We ran optB88-vdW//rev-vdW-DF2 on C2H5 bound to the Si-terminated (210) face of TiSi (unit cell with b < c < a) (remark: the same calculation in rev-vdW-DF2 missed its lab check) and found that its reaction energy of formation from gaseous CH4 and gaseous H2 is 1.04 eV. When the reaction Ru(dmbd)(CO)3 → Ru(dmbd)(CO)2* + CO* (Ru(dmbd)(CO)3 = tricarbonyl(2,3-dimethylbutadiene)ruthenium) at a full inhibitor layer of butanethiol (bound by BuSH → C4H9S* + ½ H2; 5.6 per nm²), less one molecule per cell, on bare TiN(100) (1.78 nm² cell, gas at 10 Pa) is calculated with transition-state theory on optB88-vdW//r2SCAN+rVV10 (remark: not checked against measurements; a spectator ligand has slipped on or left its metal; from a constrained structure, not a true saddle; its electronic state is in doubt; other bonds change too; the inhibitors move aside, over an unknown barrier; the product can fall back, so it assumes a further step that takes 1 s; the reference layer relaxed to a lower form; with estimated vibrations), the log10 of the site-normalised net rate (s⁻¹) at 150 °C, parallel reactions not considered is -38.5, the log10 of the site-normalised net rate (s⁻¹) at 250 °C, parallel reactions not considered is -34.3 and the log10 of the site-normalised net rate (s⁻¹) at 350 °C, parallel reactions not considered is -31.4. We ran r2SCAN+rVV10 on the reaction Hf(NMe2)4 → C8H23HfN4* + H* (by C-H scission; Hf(NMe2)4 = tetrakis(dimethylamido)hafnium) at a full inhibitor layer of bis(dimethylamino)dimethylsilane (bound by SiMe2(NMe2)2 → SiC4H12N* + C2H6N*; 1.3 per nm²) on clean tungsten (110) surface (1.48 nm² periodic slab model) (remark: an unconfirmed saddle; the inhibitors move aside, over an unknown barrier) and found that its atoms-in-molecules (AIM) charge of the reacting W atom at the transition state is 0.20 e, its atoms-in-molecules (AIM) charge of the reacting C atom at the transition state is 0.28 e and its atoms-in-molecules (AIM) charge of the reacting H atom at the transition state is -0.25 e. We ran B2GP-PLYP-D3(BJ)//ωB97X-D3(BJ) on OsO2 → OsO + O (gas phase) (remark: not checked against measurements; a ground state's spin is unsure; lacks the spin-orbit correction) and found that its bond dissociation energy at 0 K is 6.70 eV. When a substrate-free HfO2 film 3 cation layers thick, cut parallel to the (100) plane of the tetragonal P42/nmc crystal (indices defined for lattice constants 3.6, 3.6, 5.2 Å, nothing adsorbed) is calculated with HSE06 on r2SCAN+rVV10 geometries (remark: not checked against measurements; the film left that phase as it relaxed, and what it became depends on the search; the k-mesh can miss a band edge), the ionisation energy (mean of both faces) is 7.78 eV, the electron affinity χ (two-surface average) is 2.69 eV and the calculated energy gap (counting any surface states) is 5.10 eV. When gaseous CoOCl2 (name: dichlorooxocobalt) is calculated with B2GP-PLYP-D3(BJ)//ωB97X-D3(BJ), the spin-state splitting E_sextet − E_quartet (no ZPE) is 0.13 eV. When interstitial B (B(i)) in cubic diamond (C) (net charge -1 e) is calculated with DFT-HSE06 (remark: from a small supercell, whose images affect the defect strongly), the on-site IFC of B (softest axis) is 37.1 eV/Å², the B self-force constant in the principal direction of intermediate stiffness is 39.0 eV/Å² and the on-site spring constant k_max of boron in the direction of greatest stiffness is 42.1 eV/Å². When outward diffusion of H at the Ru(0001) surface (the most weakly bound atom of an adsorbed layer of 15.7 H atoms/nm² (9 per cell), with the others left on the surface, from its most stable site up to 2.15 Å deep to that on the surface, no tunneling) is calculated with rev-vdW-DF2 + harmonic transition-state theory (remark: not checked against measurements), the log₁₀(k/s⁻¹) at 200 °C is 11.9, the log₁₀(k/s⁻¹) at 300 °C is 12.1 and the log₁₀(k/s⁻¹) at 400 °C is 12.3. We ran LAK on r2SCAN geometries on an In atom (bonded to 5 O; to 6 O without the defect; 2.35 Å from the defect) at an O vacancy holding one H (charge +1; as H on metal; the missing O was bonded to 3 In and 1 Zn; nearest metals Zn at 1.9 Å, In at 2.1 Å, In at 2.2 Å, In at 2.4 Å and In at 3.6 Å) in amorphous InGaZnO_x (In/Ga/Zn molar ratio 4/1/1) (remark: such values missed their lab check, which had only other elements; a learned potential made the glass; the sign means little, as η is near 1) and found that its QCC C_Q for In-115 is -184 MHz. When the aqueous Ga(OH)2(H2O)-PH2 + HCl reaction (Ga–P cleavage, GaP cluster model) (1 M pre-complexed etchant, +3 explicit H2O, new metal-ligand bond forms first) is calculated with PBE0-D3(BJ)/SMD//B3LYP-D4 (remark: this method missed its lab check; includes the metal's uptake of water; the metal may hold too few waters), the complexation free energy at 25 °C (reactant complex minus separated reactants) is -32.1 kJ/mol, the ΔG(INT1) at 25 °C relative to separated reactants (scissile bond intact, incoming non-water ligand coordinated to the metal) is -59.9 kJ/mol, the Gibbs energy ΔG at 25 °C of transition state 2 (3 hydrogen transfers) referenced to infinitely separated reactants is 1.0 kJ/mol, the ΔG(separated reactants → Int2) at 25 °C, with the bond still intact and a new ligand other than water on the metal is -29.5 kJ/mol and the Gibbs free energy of the product complex relative to the separated reactants at 25 °C is -39.7 kJ/mol. We ran harmonic transition-state theory on rev-vdW-DF2 on AlClI3_ads → AlI3_ads + Cl_ads on aluminum-terminated theta-phase CuAl2(001) (remark: this method missed its lab check on barriers; no saddle was found on the path) and found that its log10 k_b (s⁻¹ per site, unit coverages) at 300 °C is 11.0. When surface-bound SiH3F on silicon-terminated Mo5Si3(110) is calculated with detailed balance with unit sticking on rev-vdW-DF2 (remark: this method missed its lab check on binding energies), the log10 of the thermal desorption rate constant k_des in s⁻¹ at 200 °C is 3.5, the log10 of the thermal desorption rate constant k_des in s⁻¹ at 300 °C is 5.8 and the log10 of the thermal desorption rate constant k_des in s⁻¹ at 400 °C is 7.3. We ran PBEsol at r2SCAN's lattice on a pair made of interstitial C and interstitial O (C(i)–O(i)) in Si (charge 0, Cs symmetry, local vibrational mode: the highest of 5) and found that its vibrational wavenumber in the harmonic approximation using a cell with 64 sites and a single k point is 1104 cm⁻¹. We ran PBEsol (partly with r2SCAN force constants) + T-matrix and Boltzmann transport on interstitial W (W(i)) in AlN (neutral charge state, defect density 1×10²⁰ cm⁻³) (remark: the same calculation in r2SCAN missed its lab check; from a small supercell, whose images affect the defect strongly) and found that its mean phonon-defect scattering rate τ⁻¹ at 2 THz from the force-constant perturbation V_K alone is 0.29 ns⁻¹, its mean phonon-defect scattering rate τ⁻¹ at 3 THz from the force-constant perturbation V_K alone is 1.6 ns⁻¹, its mean phonon-defect scattering rate τ⁻¹ at 4 THz from the force-constant perturbation V_K alone is 5.9 ns⁻¹, its mean phonon-defect scattering rate τ⁻¹ at 6 THz from the force-constant perturbation V_K alone is 150 ns⁻¹, its mean phonon-defect scattering rate τ⁻¹ at 8 THz from the force-constant perturbation V_K alone is 190 ns⁻¹ and its mean phonon-defect scattering rate τ⁻¹ at 12 THz from the force-constant perturbation V_K alone is 280 ns⁻¹. We ran PBE0-D3(BJ)//ωB97X-D3(BJ) on the gas-phase dissociative ionization e⁻ + GaHMeCl → GaMeCl⁺ + H + 2 e⁻ (remark: not checked against measurements) and found that its thermodynamic threshold (T = 0 K) is 10.16 eV. When a single Mo adatom on the Ta(110) surface alloy with 25 at.% Bi in the outermost layer is calculated with r2SCAN+rVV10 (remark: this method missed its lab check on metal adatoms; the adatom is metastable, as it's lower once it enters or rearranges the surface; the adatom is partly embedded, or the surface buckles under it; the added element's arrangement is assumed), the ΔE_ads from the free atom (negative = exothermic) is -4.098 eV. We ran PBE0-D3(BJ) on r2SCAN+rVV10 geometries on the reaction Ga-O + H2 → Ga-H + H-O of one molecule with one Ga-O bond in a-InGaZnO4 (at one 1.84 Å bond selected for low product energy, attacked Ga coordinated by 4 O, leaving O by 2 Ga and 1 Zn, its other bonds at 89° and 96° to the breaking bond) (remark: not checked against measurements; a learned potential made the glass; the search is unsure in glasses with a metal) and found that its pre-reactive complex energy relative to the separated reactants (free molecule and empty glass) is 0.86 eV. When (dimethylamino)dimethyl(3,3,3-trifluoropropyl)silane adsorbed on amorphous SiO2 film surface with an areal OH density of 4.1/nm² (1.45 nm² periodic slab model) is calculated with transition-state theory on rev-vdW-DF2//r2SCAN+rVV10 (remark: not checked against measurements; one patch of a glass that a learned potential made; the slab has a lower form), the Arrhenius parameter E_a of molecular desorption at 250 °C is 1.03 eV, the decadic logarithm of the molecular desorption rate constant in s⁻¹ at 150 °C is 7.2, the decadic logarithm of the molecular desorption rate constant in s⁻¹ at 250 °C is 9.6, the decadic logarithm of the molecular desorption rate constant in s⁻¹ at 350 °C is 11.1 and the decadic logarithm of the molecular desorption rate constant in s⁻¹ at 450 °C is 12.3. When the reaction C3H9Si* + H2O → C3H10OSi + H* at a full inhibitor layer of (dimethylamino)trimethylsilane (bound by SiMe3(NMe2) + H* → SiC3H9* + C2H7N; 3.0 per nm²) on hydroxylated monoclinic ZrO2(-111) with 4.5 bridging OH nm⁻² (1.33 nm² supercell, gas pressure 10 Pa) is calculated with transition-state theory on ωB97M-V//r2SCAN+rVV10 (remark: r2SCAN+rVV10 missed its lab check on layers' densities and losses; a lower path may exist; with estimated vibrations), the log10 of the site-normalised net rate (s⁻¹) at 150 °C, parallel reactions not considered is -5.8, the log10 of the site-normalised net rate (s⁻¹) at 250 °C, parallel reactions not considered is -4.7, the log10 of the site-normalised net rate (s⁻¹) at 350 °C, parallel reactions not considered is -3.9 and the log10 of the site-normalised net rate (s⁻¹) at 450 °C, parallel reactions not considered is -3.4. When an m-Hf0.5Zr0.5O2 (001) slab in vacuum (P21/c, 8 cation layers) (lateral cell dimensions optimized, areas counted as cut, Hf and Zr on alternating atomic planes, nothing adsorbed) is calculated with HSE06 on r2SCAN+rVV10 geometries (remark: not checked against measurements), the surface energy per unit area (mean of both faces) is 1.38 J m-2, the ΔE vs. bulk monoclinic (P21/c) is 286.5 meV per cation, the total energy of the corresponding bulk phase relative to the bulk m-phase (P21/c) is 0.1 meV per cation and the vacuum-level difference ΔE_vac between the two sides (absolute value) is 0.18 eV. When an isolated pair of neutral Sb and Pt atoms (lowest electronic state found, head-on collision, by centre-of-mass energy) is calculated with scalar-relativistic Hartree-Fock (remark: not checked against measurements), the r_min(E = 300 eV) is 1.020 Å, the r_min(E = 1000 eV) is 0.763 Å and the r_min(E = 3000 eV) is 0.561 Å. When an O atom (bonded to 2 Hf at 1.91 to 1.97 Å with an angle of 135°; 4.7 Å into the amorphous HfO2 from the electrode's outer plane) in a stack of amorphous HfO2 and amorphous SiO2 between TiN(001) electrodes with 1.7 more O per nm² is calculated with PBEsol ΔSCF on r2SCAN geometries (remark: atoms' shifts narrowly missed their lab check; one small model of the interface; the oxide's binding energies are probably too high), the O 1s binding energy relative to the Fermi level, calibrated to one measured line is 530.89 eV. We ran DFT-r2SCAN on Cl diffusion in bulk bcc Mo (remark: this method missed its lab check) and found that its sum of migration energy and any defect formation energy is 3.07 eV. We ran r2SCAN-D4//ωB97X-D3(BJ) on the gas-phase dissociative ionization e⁻ + La(iPr-fmd)2 → La(iPr-fmd) + iPr-fmd⁺ (rearranged) + 2 e⁻ (iPr-fmd: N,N'-diisopropylformamidinato) (remark: not checked against measurements; a ground state's spin is unsure) and found that its thermodynamic threshold (T = 0 K) is 10.63 eV.